tetragonal SrMgPF [P4/nmm, #129] / rev-vdW-DF2 / atomic volume 19.7 Å3/atom
LuScH2ClI3 [P3m1] / MACE-MPA-0+D3(BJ) (machine-learned potential) / ΔH_f -1.52 eV atom⁻¹
orthorhombic HoSCl [Pmmn, #59] / r²SCAN-L / orientationally averaged effective hole mass (harmonic average) 0.519 m₀ / largest single-site spin moment (m_max) 3.778 Bohr magnetons
cubic Nb6GaSn [Pm-3, #200] / PBEsol / average DOS within approximately ±0.2 eV of the Fermi level 1.490 states/eV per atom
orthorhombic Li2Ba2AsBi [Amm2, #38] / HSE06 / ρ_calc 5.250 g/cm³ / avg. NN distance r_NN 2.969 Å / unit cell dimension a 9.071 Å / lattice parameter b 9.604 Å / cell parameter along the c axis 16.63 Å
tetragonal K3Na2AuO2Te [P-4m2, #115] / PBEsol / atomic volume 26.4 Å3/atom
monoclinic Ag2ZnSi2 [C2/m, #12] / vdW-DF2 (remark: doubtful: this method may have relaxed the cell to another structure than the given one) / bulk modulus B_0 42 GPa
trigonal NbTiMoTe6 [P3m1, #156] / PET-OMat-S (machine-learned potential) (remark: doubtful: it includes the strain energy of another functional's geometry) / ΔH_f -0.42 eV atom⁻¹